DFT (LDA) run on hexagonal Ga₆YCa₂(101̄0) surface [P6/mmm], film thickness 12.7 Å (remark: doubtful) finished: density of states within about 0.2 eV of the Fermi level = 0.538 states/eV per atom
DFT-HSE06 run on MgNb2Ir2 [P4/mbm], (100) surface, 11.5 Å film finished: work function = 4.03 eV
vdW-DF-cx run on BaAu2ZnIn [I-4m2] finished: density of states within about 0.2 eV of the Fermi level = 0.525 states/eV per atom
DFT-PBEsol run on Y5Ir2Ga [Fmmm], Hf substituting for Y (3-fold site), 1 in 20 finished: density of states within about 0.4 eV of the Fermi level = 0.928 states/eV per atom
HSE12 run on orthorhombic Mo₂TaTi(001) surface [Cmcm], film thickness 4.5 Å finished: work function = 4.69 eV
DFT-HSE06 run on InMnGaF6 [P312], (11-20) surface, 5.4 Å film finished: surface energy = 0.20 J/m²
DFT-PBEsol run on hexagonal NaGeP(101̄0) surface [P6₃mc], film thickness 12.5 Å finished: ionization potential = 3.86 eV
DFT-r2SCAN run on tetragonal In₁₂YCa₃ [P4/mmm], neutral Ca self-interstitial (Caᵢ), cell size N_atoms = 32 finished: largest shift of a host atom = 2.639 Å
DFT-r2SCAN run on monoclinic Hf₂Te₃(010) surface [P2₁/m], film thickness 9.7 Å finished: mean distance to the nearest neighbour = 2.773 Å, distance between the film's outermost nuclei = 8.868 Å, shortest distance between two atoms = 2.697 Å
TM run on CdSn4Se5 [I4/m] (remark: doubtful: the gap is so narrow that the bands may be crossed or inverted) finished: theoretical smallest direct gap = 0.221 eV
DFT-r2SCAN run on orthorhombic magnesia (MgO) [Ibam], P atom occupying an O lattice site (PO) (site 2 of 3), 1 of 24 replaced finished: theoretical widest gap near the Fermi level = 1.480 eV, theoretical gap between filled and empty levels = 0.981 eV [experiment: undoped MgO (rocksalt, Fm-3m): band gap 7.77 eV (300 K)]
DFT (LDA) run on hexagonal Ga₂CaBaSi₂ [P6₃/mmc], neutral Si-on-Ga antisite (SiGa), cell size N_atoms = 36 finished: density of states within about 0.4 eV of the Fermi level = 0.378 states/eV per atom
DFT-r2SCAN run on tetragonal AgPd₈ZnZr₂ [I4mm], pair in the far arrangement finished: density of states within about 0.4 eV of the Fermi level = 0.198 states/eV per atom
HISS+SOC run on tetragonal AuIr₂Si₂ [I4/mmm] finished: density of states within about 0.2 eV of the Fermi level = 0.127 states/eV per atom
DFT-HSE06 run on triclinic Ga₆InP₃As₄ [P1], neutral Ga vacancy (VGa) (site 3 of 6), 28-atom simulation cell, with respect to the elemental phases (remark: doubtful: it includes the strain energy of another functional's geometry) finished: defect formation energy = 4.46 eV
DFT-r2SCAN run on tetragonal Rh₂CaBaGe₂ [P4mm], As atom occupying a Ge lattice site (AsGe) (site 2 of 2), 1 of 8 replaced finished: substitution energy = -0.49 eV
DFT-HSE06 run on Pt6Zn2PbSb3 [Pm] finished: density of states within about 0.4 eV of the Fermi level = 0.305 states/eV per atom, energy of mixing from Pt3ZnSb2 and Pt3ZnPb2 in the Cmcm structure = -0.366 meV/atom
MS0 run on tetragonal Al₅W₂(100) surface [P4/mbm], film thickness 13.7 Å (remark: doubtful: it includes the strain energy of another functional's geometry) finished: surface energy = 2.18 J/m²
DFT-PBEsol run on monoclinic HgAgLiSiSe₄ [Pc] finished: energy of mixing from Li2HgSiSe4 and Ag2HgSiSe4 in the Pmn21 structure = -1.634 meV/atom
optB88-vdW run on monoclinic BaSeP₂O₈ [C2/m] (remark: doubtful: it includes the strain energy of another functional's geometry) finished: energy of formation = -2.19 eV per atom
r²SCAN+rVV10 run on Fe15Pd [Pm-3m], neutral Fe vacancy (site 1 of 4), 32-atom cell, Fe-rich finished: defect formation energy = 2.07 eV
DFT-PBEsol run on MgIn2 [I4/mmm], Cd substituting for Mg, 1 in 9 finished: substitution energy = 0.22 eV
BLYP run on MoPd2 [R-3m], (0001) surface, 13.5 Å film finished: density of states within about 0.2 eV of the Fermi level = 1.112 states/eV per atom
PET-OMat-S (machine-learned potential) run on orthorhombic Lu₂S₂Te [Immm] finished: volume = 28.4 Å³ per atom
HSE03 run on tetragonal Al₃MoSc₄ [I4/mmm] finished: shear modulus (Hill average) = 58.93 GPa, Young's modulus (Hill average) = 145.8 GPa, elastic constant C11 = 193.1 GPa, elastic constant C12 = 13.30 GPa, elastic constant C13 = 69.92 GPa, elastic constant C33 = 140.6 GPa
r²SCAN+SOC run on tetragonal Pd₈Rh(100) surface [I4/mmm], film thickness 8.2 Å finished: work function = 4.77 eV
DFT-HSE06 run on tetragonal Ac₃O₄I [P4/mmm], neutral I vacancy (VI), 32-atom simulation cell, with respect to the elemental phases (remark: doubtful: it includes the strain energy of another functional's geometry) finished: defect formation energy = 3.76 eV
r²SCAN+D3(BJ) run on monoclinic CdSbI [P2₁/m] finished: volume = 38.6 Å³ per atom
DFT-PBEsol run on La4InGa3 [R-3m], (11-20) surface, 13.3 Å film (remark: doubtful: the cell's symmetry or starting geometry may have kept it from a lower structure) finished: work function = 3.12 eV
vdW-DF2 run on Rh₄RuHf₅, (110)-oriented film, approximately 9 Å thick, with Co on the outermost Rh sites finished: work function = 3.63 eV
PBEsol+DMFT run on VFe2Pt9 [P4/mmm] finished: largest lasting moment of a d shell in the paramagnet = 2.871 μB, largest instantaneous moment of a d shell = 3.008 μB
DFT-r2SCAN run on rhombohedral SnAu₃Sc₄(101̄0) surface [R3̄m], film thickness 6.9 Å finished: surface energy = 1.23 J/m²